Calculated properties

According to transition-state theory on rev-vdW-DF2//r2SCAN+rVV10, the reaction [C4H10O3P]* + Mo(CO)6 → [C4H10O3P]Mo(CO)5* + CO at a full inhibitor layer of butylphosphonic acid (bound by BuPO3H2 + OH* → PC4H10O3* + H2O; 3.4 per nm²) on a-SiO₂ with an OH site density of 4.1 sites/nm² (1.45 nm² periodic slab, gas held at 10 Pa) (remark: not checked against measurements; an unconfirmed saddle; one patch of a glass that a learned potential made; the slab has a lower form; with estimated vibrations) has an Arrhenius activation energy of the surface reaction starting from the adsorbed state at 250 °C of 1.36 eV, a common logarithm of the forward reaction rate coefficient (per second, from the adsorbed state) at 250 °C of -0.1, a log10 of the reverse rate constant in s⁻¹ at 250 °C of 11.1 and a lg of the reactive collision probability at the surface at 250 °C of -12.4.